Simulation summary

When a Ca(Ti) center in anatase (titanium(IV) oxide) is calculated with r2SCAN meta-GGA, the Ca–O nearest-neighbour bond length for charge +2 is 2.11 angstrom and the Ca displacement from the ideal lattice site, charge state +2 is 0.10 angstrom. We ran r2SCAN meta-GGA on Ca on Dy's site in Dy2O3 (space group Ia-3) (on the 8a site with 6 O neighbours at a mean 2.28 Å) and found that its Ca–O nearest-neighbour bond length for charge 0 is 2.30 angstrom and its Ca displacement from the ideal lattice site, charge state 0 is 0.08 angstrom. When Ca on Sn's site in rutile SnO2 (space group P42/mnm) is calculated with r2SCAN meta-GGA, the Ca–O nearest-neighbour bond length for charge 0 is 2.12 angstrom, the Ca displacement from the ideal lattice site, charge state 0 is 0.33 angstrom, the Ca–O nearest-neighbour bond length for charge -1 is 2.19 angstrom, the Ca displacement from the ideal lattice site, charge state -1 is 0.08 angstrom, the Ca–O nearest-neighbour bond length for charge -2 is 2.20 angstrom and the Ca displacement from the ideal lattice site, charge state -2 is 0.00 angstrom. When Ca on Y's site in cubic Y2O3 (space group Ia-3) (on the 8a site with 6 O neighbours at a mean 2.28 Å) is calculated with DD-RSH-CAM, the Ca–O nearest-neighbour bond length for charge +2 is 2.21 angstrom, the Ca displacement from the ideal lattice site, charge state +2 is 0.38 angstrom, the Ca–O nearest-neighbour bond length for charge 0 is 2.28 angstrom, the Ca displacement from the ideal lattice site, charge state 0 is 0.11 angstrom, the Ca–O nearest-neighbour bond length for charge -1 is 2.38 angstrom and the Ca displacement from the ideal lattice site, charge state -1 is 0.00 angstrom. We ran HSE06 hybrid DFT on a Ca(Zn) center in ordered inverse spinel dizinc stannate (space group P4_122) (4c Wyckoff site, 4 O neighbors, mean distance 1.99 Å) (remark: this charge state isn't settled) and found that its Ca–O nearest-neighbour bond length for charge 0 is 2.15 angstrom and its Ca displacement from the ideal lattice site, charge state 0 is 0.02 angstrom.